Sc₆IrPt₅ (Cmmm) / r2SCAN / wavelength of the reflectance dip 460 nm / dip reflectance 19 %
Sc₄HfRh₅ (P4/mmm) / r2SCAN / wavelength of the reflectance dip 440 nm / dip reflectance 29 %
BaAu₃Si₂ (C2/m) / r2SCAN / wavelength of the reflectance dip 420 nm / dip reflectance 41 %
Ca₃Sn₂N₂ (P2₁/m) / r2SCAN / wavelength of the reflectance dip 710 nm / dip reflectance 30 %
La₂Pt₄AuSi₃ (P4̄m2) / r2SCAN / wavelength of the reflectance dip 530 nm / dip reflectance 43 %
KTcP (P4/nmm) / r2SCAN+rVV10 / wavelength of the reflectance dip 540 nm / dip reflectance 24 %
Ba₂RhGa₂ (C2/m) / r2SCAN / wavelength of the reflectance dip 400 nm / dip reflectance 44 %
ScZr₂Ni₉ (P4/mmm) / r2SCAN / wavelength of the reflectance dip 480 nm / dip reflectance 59 %
AcPd₂Al₃ (P6/mmm) / r2SCAN / wavelength of the reflectance dip 720 nm / dip reflectance 54 %
MgZr₃Ir₄ (R3̄m) / r2SCAN / wavelength of the reflectance dip 530 nm / dip reflectance 38 %
Sc₂Zn₅Sn (Cmcm) / r2SCAN / wavelength of the reflectance dip 500 nm / dip reflectance 48 %
BaIrSi (Cmce) / r2SCAN / wavelength of the reflectance dip 520 nm / dip reflectance 34 %
Sr₂ZnIn₃ (Pmm2) / r2SCAN / wavelength of the reflectance dip 440 nm / dip reflectance 40 %
LaEuCoH₆ (F4̄3m) / r2SCAN / wavelength of the reflectance dip 440 nm / dip reflectance 18 %
Ca₂La₂Pt₃ (R3̄m) / r2SCAN / wavelength of the reflectance dip 610 nm / dip reflectance 35 %
Sr₄Mg₃Ag (P4/mmm) / r2SCAN / wavelength of the reflectance dip 670 nm / dip reflectance 43 %
BaMg₆Al₂ (P4/mmm) / r2SCAN / wavelength of the reflectance dip 500 nm / dip reflectance 69 %
ScRhSn₄ (I4/mcm) / r2SCAN / wavelength of the reflectance dip 400 nm / dip reflectance 50 %
Na₃Tl₅ (I4/mmm) / r2SCAN / wavelength of the reflectance dip 460 nm / dip reflectance 75 %
Ni₆Cu₂N (Fm3̄m) / r2SCAN / wavelength of the reflectance dip 530 nm / dip reflectance 50 %
TiMnRhIr (F4̄3m) / r2SCAN / wavelength of the reflectance dip 610 nm / dip reflectance 50 %
Zr₂Ti₃Ru (R3̄m) / r2SCAN / wavelength of the reflectance dip 650 nm / dip reflectance 55 %
CaRh2B2 (I4/mmm) / r2SCAN / wavelength of the reflectance dip 460 nm / dip reflectance 32 %
ScZr₂N₃ (P3̄m1) / r2SCAN / wavelength of the reflectance dip 410 nm / dip reflectance 9 %
Sr₂MgCu₄Ge₃ (P4̄m2) / r2SCAN / wavelength of the reflectance dip 410 nm / dip reflectance 38 %
Ni₄Ge₃Te (Pmm2) / r2SCAN / wavelength of the reflectance dip 420 nm / dip reflectance 40 %
ordered Zr₀.₅Ti₀.₅Al₂ (F4̄3m) / r2SCAN / wavelength of the reflectance dip 570 nm / dip reflectance 55 %
Sc₃Ru₂Cu (Cmmm) / r2SCAN / wavelength of the reflectance dip 440 nm / dip reflectance 41 %
Ba₂Ag₃InAl₄ (P4̄m2) / r2SCAN / wavelength of the reflectance dip 480 nm / dip reflectance 47 %
BaCu₂In (R3̄m) / r2SCAN / wavelength of the reflectance dip 410 nm / dip reflectance 25 %
Ag₃Bi (P6₃/mmc) / r2SCAN / wavelength of the reflectance dip 500 nm / dip reflectance 59 %
Y2RhIrGa (Imm2) / r2SCAN / wavelength of the reflectance dip 520 nm / dip reflectance 41 %